BEEF-vdW gives Pt3S [Cmcm] a volume of 17 Å³ per atom.
r2SCAN+rVV10 predicts that orthorhombic MgZn2O3 [Immm] has a volume of 10 Å³ per atom.
DFT (r2SCAN) predicts that Hf3TiRh4P4 [P-43m] (on the lattice of Hf3TiRh4As4) (remark: without LO-TO splitting) has a highest zone-center phonon of 281 cm⁻¹.
DFT-PBEsol gives trigonal SrLaAg2Ga2 [P-3m1] (remark: doubtful: it relaxed to a cell whose proportions differ from the given one's by over 8%) a volume of 24 Å³ per atom.